DFT results

formula; space group; theory; Ir-site V_zz [×10²¹ V/m²]; asymmetry parameter of the electric field gradient at Ir
InZn₂Ir₂NiZr₃; Amm2; r2SCAN meta-GGA; 32.2; 0.19